Calculated properties

PBEsol predicts that V8Re (space group I4/mmm) has a density of states within about 0.2 eV of the Fermi level of 1.339 states/eV per atom, a shear modulus (Hill average) of 63.11 GPa, a Young's modulus (Hill average) of 172.7 GPa, an elastic constant C11 of 342.3 GPa, an elastic constant C12 of 154.3 GPa and an elastic constant C13 of 154.3 GPa.

r²SCAN gives cubic perovskite F3NiTl (biaxially strained by -1% in the (110) plane) (remark: doubtful: the result may have an error that comes from the set-up or the analysis) a largest spin moment on one atom of 1.728 μB.

BLYP predicts that CdSn5Te6 (space group C2/m) (biaxially strained by +3% in the (001) plane) has an energy relative to the unstrained cell of 10.30 meV/atom and a mean in-plane stress, positive in tension of 1.462 GPa.

r²SCAN predicts that Fe5Sn7 (space group I4mm) has a density of states within about 0.4 eV of the Fermi level of 0.519 states/eV per atom, a spin polarisation near the Fermi level of -18.83 % and a largest spin moment on one atom of 2.664 μB.

PET-OMat-S (machine-learned potential) predicts that SnSi7C3Ge5 (space group R3m) (+2.25% shear strain between [1-100] and [11-20]) has an energy relative to the unstrained cell of 1.374 meV/atom and a shear stress of 1.092 GPa.

HISS predicts that Cs2SiF6 (caesium hexafluorosilicate) (space group Fm-3m) has a calculated smallest direct gap of 10.47 eV.

HSE06 gives CoMo4Rh (space group F-43m) a volume of 15.5 Å³ per atom.

rSCAN predicts that P5ScY4 (space group I4/m) has a density of states within about 0.2 eV of the Fermi level of 0.082 states/eV per atom.